CuCaSeF [P4/nmm] by DFT (r2SCAN) → pressure coefficient of the band gap dE_g/dP 69.6 meV/GPa, calculated change in band gap per unit volumetric strain -5.11 eV, calculated volume deformation potential of the minimum direct band gap -5.11 eV, bulk modulus (K) 73.5 GPa
C12H24INaO6 [R-3] by r²SCAN+rVV10 → pressure coefficient of the band gap dE_g/dP 161 meV/GPa, calculated change in band gap per unit volumetric strain -2.56 eV, calculated volume deformation potential of the minimum direct band gap -2.60 eV, bulk modulus (K) 15.9 GPa
C16H14O6Zn [P2_1] by r²SCAN+rVV10 → pressure coefficient of the band gap dE_g/dP -56.9 meV/GPa, calculated change in band gap per unit volumetric strain 1.03 eV, calculated volume deformation potential of the minimum direct band gap 0.89 eV, bulk modulus (K) 18.1 GPa
C10H10O2S2 [C2/c] by r²SCAN+rVV10 → pressure coefficient of the band gap dE_g/dP -163 meV/GPa, calculated change in band gap per unit volumetric strain 1.88 eV, calculated volume deformation potential of the minimum direct band gap 1.82 eV, bulk modulus (K) 11.5 GPa
MnSbO4 [Pbcn] by r²SCAN+U → pressure coefficient of the band gap dE_g/dP 1.0 meV/GPa, calculated change in band gap per unit volumetric strain -0.17 eV, calculated volume deformation potential of the minimum direct band gap -0.17 eV, volume scaling exponent of the magnetic moment 0.17, bulk modulus (K) 168 GPa
V3SrO8 [C2/m] by r²SCAN+U → pressure coefficient of the band gap dE_g/dP -13.7 meV/GPa, calculated change in band gap per unit volumetric strain 0.70 eV, calculated volume deformation potential of the minimum direct band gap 0.64 eV, volume scaling exponent of the magnetic moment 0.13, bulk modulus (K) 51.3 GPa
Mn(IO3)2 (manganese(II) iodate) [P2_1] by DFT (r2SCAN) → pressure coefficient of the band gap dE_g/dP -66.8 meV/GPa, calculated change in band gap per unit volumetric strain 1.52 eV, calculated volume deformation potential of the minimum direct band gap 1.64 eV, volume scaling exponent of the magnetic moment 0.02, bulk modulus (K) 22.8 GPa
Cu2Co(AsO4)2 [P-1] by r²SCAN+U → pressure coefficient of the band gap dE_g/dP -39.4 meV/GPa, calculated change in band gap per unit volumetric strain 2.04 eV, calculated volume deformation potential of the minimum direct band gap 1.68 eV, volume scaling exponent of the magnetic moment 0.07, bulk modulus (K) 51.9 GPa
MoInOF2 [P4/mmm] by r²SCAN+U → pressure coefficient of the band gap dE_g/dP -6.3 meV/GPa, calculated change in band gap per unit volumetric strain 0.69 eV, calculated volume deformation potential of the minimum direct band gap 0.99 eV, volume scaling exponent of the magnetic moment 0.18, bulk modulus (K) 109 GPa
C6H6NO6P [P21] by r²SCAN+rVV10 → pressure coefficient of the band gap dE_g/dP -129 meV/GPa, calculated change in band gap per unit volumetric strain 2.13 eV, calculated volume deformation potential of the minimum direct band gap 2.13 eV, bulk modulus (K) 16.5 GPa
CdCaBaAs2 [Cmc2_1] by r²SCAN+rVV10 → pressure coefficient of the band gap dE_g/dP -37.4 meV/GPa, calculated change in band gap per unit volumetric strain 1.72 eV, calculated volume deformation potential of the minimum direct band gap -1.42 eV, bulk modulus (K) 46.1 GPa
Sn2Se3 (tin sesquiselenide) [Cc] by r²SCAN+rVV10 → pressure coefficient of the band gap dE_g/dP -157 meV/GPa, calculated change in band gap per unit volumetric strain 2.80 eV, calculated volume deformation potential of the minimum direct band gap 3.00 eV, bulk modulus (K) 17.9 GPa